First-principles data

cubic Y2O3, Si_Y, charge +1, C2 symmetry, local vibrational mode: the 3rd highest of 4
functional: PBEsol at r2SCAN's lattice
remark: its lab check passed, but had no case like this
vibrational frequency in the harmonic approximation: 728 1/cm

orthorhombic AuTlSb in Pna21, no. 33, r2SCAN cell and atomic positions, with b > a > c
functional: PBEsol + Boltzmann transport with a constant mean free path
remark: not checked against measurements; without dispersion, so weakly bound layers or chains may lie too far apart
transverse orbital magnetoresistance Δρ/ρ at Bλ = 100 T nm (averaged over three axes): 4.4 %
transverse orbital magnetoresistance Δρ/ρ at Bλ = 1000 T nm (averaged over three axes): 120 %
ordinary (orbital) longitudinal magnetoresistance averaged over three axes at a field–mean-free-path product of 100 T nm: 1.4 %
ordinary (orbital) longitudinal magnetoresistance averaged over three axes at a field–mean-free-path product of 1000 T nm: 13 %